| compound | symmetry | system | theory | remark | isotropic hyperfine interaction constant A_iso for ⁸⁷Sr [MHz] | axial hyperfine constant b(⁸⁷Sr) (with A∥ = a + 2b) [MHz] |
|---|---|---|---|---|---|---|
| tetragonal SrTiO3 | I4/mcm | substitutional Rh on the Ti site, charge 0, spin 1/2, about C1 symmetry, nucleus: Sr with 12 O at 2.64 to 2.88 Å, 3.36 Å from the atom with the most spin | DFT-HSE06 | some of the distortion may be the host's own; the isotropic part lacks core polarization | -0.51 | -0.20 |